First-principles data

When W$_{3}$Ta$_{2}$N$_{5}$ (Amm2) (+2% biaxial strain in the (001) plane) is calculated with r²SCAN, the maximum distance from N to its first-shell neighbors is 2.251 Å and the lattice strain perpendicular to the (001) planes is -1.292 %.
When C$_{6}$H$_{6}$N$_{4}$O$_{2}$ (P$\bar{1}$) (at 4 GPa) is calculated with HSE06+D3, the maximum distance from N to its first-shell neighbors is 1.330 Å and the relative volume variation is -13.48 %.
When C7H10NO5P (P-1) is calculated with r2SCAN+D3(BJ), the maximum distance from N to its first-shell neighbors is 1.044 Å.
We ran HSE06+D3 on C$_{2}$H$_{9}$N$_{4}$O$_{4}$P (Cc) (at 2 GPa) and found that its maximum distance from N to its first-shell neighbors is 1.033 Å and its relative volume variation is -8.358 %.
When C6H5ClN2 (P-1) is calculated with r2SCAN+D3(BJ), the maximum distance from N to its first-shell neighbors is 1.154 Å.
When CH$_{3}$N$_{3}$O$_{2}$Se (P$\bar{1}$) (at 4 GPa) is calculated with r2SCAN+D3(BJ), the maximum distance from N to its first-shell neighbors is 1.228 Å and the relative volume variation is -14.25 %.
When C$_{4}$H$_{5}$N$_{3}$Se (P$\bar{1}$) (at 4.5 GPa) is calculated with r2SCAN+D3(BJ), the maximum distance from N to its first-shell neighbors is 1.317 Å and the relative volume variation is -17.58 %.
We ran HSE on Sr$_{5}$N$_{2}$Se$_{2}$ (C2/m) (at 4 GPa) and found that its maximum distance from N to its first-shell neighbors is 2.754 Å and its relative volume variation is -7.298 %.